Calculated properties

compound & symmetry & system & functional & remark & result \\
\hline
AlAg$_5$ & - & (10$\bar{1}$0)-oriented film, ~9 Å slab cut parallel to {11-20} of the hexagonal parent structure, with Au occupying the outermost Ag sites & vdW-DF3-opt1 & - & density of states within about 0.2 eV of the Fermi energy 0.341 states/eV per atom \\
Zn$_4$Cu$_4$Hf (100) surface & I4/mmm & film thickness 8.4 Å & DFT-PBEsol & doubtful & density of states within about 0.2 eV of the Fermi energy 0.341 states/eV per atom \\
Ru$_2$Si (010) surface & Pnma & film thickness 6.0 Å & DFT-PBEsol & - & density of states within about 0.2 eV of the Fermi energy 0.954 states/eV per atom \\
Al$_2$Cu$_3$Ag (11$\bar{2}$0) surface & P3m1 & film thickness 8.2 Å & DFT (r2SCAN) & - & density of states within about 0.2 eV of the Fermi energy 0.308 states/eV per atom \\
Cu$_2$PdSc$_8$ (110) surface & C2/m & film thickness 13.4 Å & DFT (r2SCAN) & - & density of states within about 0.2 eV of the Fermi energy 1.151 states/eV per atom \\
GaPdRuHf & I$\bar{4}$m2 & - & DFT (r2SCAN) & - & density of states within about 0.2 eV of the Fermi energy 0.255 states/eV per atom; ⟨v$_F$⟩ 7.209 10⁵ m/s \\
PtMo (101) surface & P4/mmm & film thickness 4.5 Å & DFT (LDA) & doubtful & density of states within about 0.2 eV of the Fermi energy 1.216 states/eV per atom \\
RuTi$_3$ & Immm & - & DFT-PBEsol & - & density of states within about 0.2 eV of the Fermi energy 1.096 states/eV per atom; ⟨v$_F$⟩ 2.763 10⁵ m/s \\
AlIr$_2$HfSr (100) surface & I$\bar{4}$m2 & film thickness 17.0 Å & DFT (r2SCAN) & doubtful & density of states within about 0.2 eV of the Fermi energy 0.484 states/eV per atom \\
Sc6Au5Ag & - & (010) film, about 7 Å thick ({110} on the underlying cubic axes) & hybrid DFT (HSE06) & - & density of states within about 0.2 eV of the Fermi energy 0.718 states/eV per atom \\
AgPdSc$_2$ (110) surface & Fm$\bar{3}$m & film thickness 4.7 Å & vdW-DF3-opt2 & - & density of states within about 0.2 eV of the Fermi energy 1.028 states/eV per atom \\
Ga$_2$Mg$_6$N (111) surface & Fm$\bar{3}$m & film thickness 19.8 Å & DFT (r2SCAN) & - & density of states within about 0.2 eV of the Fermi energy 0.385 states/eV per atom \\
Sc$_6$SiSe$_3$S$_2$ (010) surface & C2/m & film thickness 16.8 Å & DFT (LDA) & - & density of states within about 0.2 eV of the Fermi energy 0.572 states/eV per atom \\
ZrSb & Cmcm & (010) surface, 5.2 Å film & mTASK & - & density of states within about 0.2 eV of the Fermi energy 0.634 states/eV per atom \\
MnYSiN (100) surface & P4/nmm & film thickness 5.4 Å & DFT (r2SCAN) & - & density of states within about 0.2 eV of the Fermi energy 0.494 states/eV per atom; spin polarization near the Fermi level -28.64 %; largest on-site spin moment 3.249 μB \\
Cu$_3$Sr$_2$O$_5$ (100) surface & Cmmm & film thickness 7.8 Å & hybrid DFT (HSE06) & - & density of states within about 0.2 eV of the Fermi energy 0.348 states/eV per atom \\
Sc$_2$As (101) surface & P4/nmm & film thickness 13.9 Å & r2SCAN+SOC & - & density of states within about 0.2 eV of the Fermi energy 1.033 states/eV per atom \\
PdPtZrSc & - & (110)-oriented film, slab thickness of about 9 Å & N12 & - & density of states within about 0.2 eV of the Fermi energy 0.985 states/eV per atom \\
Ga$_4$In$_5$Zn (100) surface & C2/m & film thickness 8.4 Å & r2SCAN+D3(BJ)-ATM & doubtful & density of states within about 0.2 eV of the Fermi energy 0.458 states/eV per atom \\
ZnMn$_2$C & - & (11$\bar{2}$0)-oriented film, ~8 Å thick, indexed on the ordered crystal's axes, outermost Mn replaced by Cu & DFT (r2SCAN) & - & density of states within about 0.2 eV of the Fermi energy 0.357 states/eV per atom; spin polarization near the Fermi level 3.73 %; largest on-site spin moment 2.406 μB \\
W2Pt4Ni3 & - & (100) film, about 8 Å thick (on the ordered crystal's own axes), with Co for the outermost Ni & hybrid DFT (HSE06) & - & density of states within about 0.2 eV of the Fermi energy 0.381 states/eV per atom; spin polarization near the Fermi level -6.02 %; largest on-site spin moment 2.129 μB \\
rhombohedral Ni$_3$Se$_2$ (0001) surface & R32 & film thickness 14.2 Å & DFT (LDA) & - & density of states within about 0.2 eV of the Fermi energy 0.748 states/eV per atom \\
Ga$_2$CuPdBa & P4/nmm & - & v2-sregTM & - & density of states within about 0.2 eV of the Fermi energy 0.500 states/eV per atom \\
AlIn$_4$N$_2$As$_3$ & R3m & - & hybrid DFT (HSE06) & - & density of states within about 0.2 eV of the Fermi energy 0.094 states/eV per atom \\
Al$_3$NiCa$_3$Si$_2$ (10$\bar{1}$0) surface & P$\bar{6}$2m & film thickness 17.7 Å & hybrid DFT (HSE06) & - & density of states within about 0.2 eV of the Fermi energy 0.439 states/eV per atom \\
TaWO4 & Cm & - & rVV10 & - & density of states within about 0.2 eV of the Fermi energy 0.381 states/eV per atom; polycrystalline shear modulus in the Voigt-Reuss-Hill approximation 57.10 GPa; Young's modulus (Voigt–Reuss–Hill average) 145.0 GPa; Hill-averaged Poisson ratio 0.270 \\
PdErAsP & P4/nmm & - & DFT-PBEsol & - & density of states within about 0.2 eV of the Fermi energy 1.520 states/eV per atom; spin polarization near the Fermi level -54.92 %; largest on-site spin moment 2.555 μB \\
D019 SnTi$_3$ (10$\bar{1}$0) surface & P6$_3$/mmc & film thickness 15.2 Å & BEEF-vdW & - & density of states within about 0.2 eV of the Fermi energy 1.355 states/eV per atom \\
NpTe (110) surface & Fm$\bar{3}$m & film thickness 6.5 Å & PBEsol+SOC & - & density of states within about 0.2 eV of the Fermi energy 3.603 states/eV per atom; largest on-site spin moment 3.857 μB; largest magnitude of the atomic orbital moment μ$_L$ 4.028 μB \\
PtPd3Au2 & P4/mmm & - & hybrid DFT (HSE06) & - & density of states within about 0.2 eV of the Fermi energy 0.800 states/eV per atom \\
ordered YGa$_{0.2}$Al$_{0.8}$ (110) surface & P4/mmm & film thickness 5.0 Å & r2SCAN+SOC & - & density of states within about 0.2 eV of the Fermi energy 0.733 states/eV per atom \\
Ga$_5$IrZr$_3$ (10$\bar{1}$0) surface & P$\bar{6}$2m & film thickness 11.5 Å & DFT (r2SCAN) & - & density of states within about 0.2 eV of the Fermi energy 0.241 states/eV per atom \\